compound, symmetry, case, functional, remark, result, measured
SnCSi, Imm2, +2.4% biaxial strain in the (001) plane, PBEsol, -, min. optical phonon freq. at Γ (imag. as negative) 86.84 cm-1, -
AgCaAsS4, I-4, -, BEEF-vdW, -, E_form -0.6 eV atom⁻¹, -
RbNaCdO2, "C2/m, no. 12", -, MACE-MPA-0 (machine-learned potential), -, mean atomic volume 19 Å3/atom, -
CeCoSiGe2, "I4mm, no. 107", -, r2SCAN, -, theoretical VBM–CBM gap 0.0 eV, -
Hf2Ti2O, P-3m1, -, HSEsol, -, DOS near EF (about ±0.2 eV) 0.577 states/eV per atom, -
tin telluride (SnTe), "Pnma, no. 62", -2% biaxial strain in the (100) plane, rVV10, -, DOS near EF (about ±0.2 eV) 0.041 states/eV per atom; ΔE vs. the undeformed cell 6.774 meV atom⁻¹; direction-averaged in-plane stress σip (positive for tension) -1.639 GPa, -
SnSi5, "P3m1, no. 156", -, LDA, doubtful: the gap is so narrow that the bands may be crossed or inverted, theoretical Eg^dir 0.423 eV, -
KNaLiP, "R3m, no. 160", -, HSE06, -, theoretical VBM–CBM gap 0.7 eV, -
RbSnScF6, "P1, no. 1", -, PBEsol, -, bulk elastic modulus 14 GPa, -
NbVO5, P4/nmm, -, HSE06, -, mean atomic volume 13 Å3/atom, -
Al5InSbAs5, "Cm, no. 8", -, PBEsol, -, E_form -0.1 eV atom⁻¹, -
LaAlPAs, "Cc, no. 9", on the lattice of InAlPAs, r2SCAN, -, theoretical Eg^dir 0.876 eV, -
In3AlPAs3, Pmm2, -, HSE06, -, mean atomic volume 26 Å3/atom, -
Ca2AgPt3, "R-3m, no. 166", -, PET-OMat-S (machine-learned potential), without LO-TO splitting, highest-frequency Γ mode without LO–TO splitting 224 cm-1, -
La3Bi2Te, "Immm, no. 71", -, r2SCAN+SOC, -, theoretical VBM–CBM gap 0.0 eV, -
hafnium oxide (HfO2), "Pmn21, no. 31", -, r2SCAN, -, static εr 21, HfO2 (phase not stated): static permittivity 25 (gate dielectric)
K2NbBiO6, Fm-3m, -, r2SCAN, doubtful, hole eff. mass (directional harmonic avg.) 1.446 m_e, -
Cd3Mg2Se5, R3m, -, PBEsol, doubtful, average electronic part of the relative permittivity 6.432; n∞ (orientational average) 2.536, -
In2SiO, "I-42d, no. 122", -, MACE-MPA-0 (machine-learned potential), without LO-TO splitting, highest-frequency Γ mode without LO–TO splitting 311 cm-1, -
CaTlSbBr3Cl3, "P1, no. 1", -, PET-OMAD-S (machine-learned potential), -, transverse sound velocity vt of the polycrystalline aggregate 1.137 km/s; elastic-constant Debye temperature TD 118.0 K, -
NaBiTe2, "R-3m, no. 166", -, rev-vdW-DF2, -, mean atomic volume 34 Å3/atom, -
HfSc3Ta4Ga4, "I4mm, no. 107", "-4.5% uniaxial strain along [100], other dimensions held", r2SCAN, -, "DOS near EF (about ±0.4 eV) 0.666 states/eV per atom; ΔE vs. the undeformed cell 36.87 meV atom⁻¹; uniaxial stress (+ tensile, − compressive) -14.14 GPa", -
MnC2N2SeS, "Cm, no. 8", -, optB86b-vdW, not the ground state, highest spin magnetic moment among all atomic sites 4.297 μB, -
Bi2Sc2AlN5, "R3m, no. 160", -, optB86b-vdW, -, DOS near EF (about ±0.2 eV) 0.152 states/eV per atom, -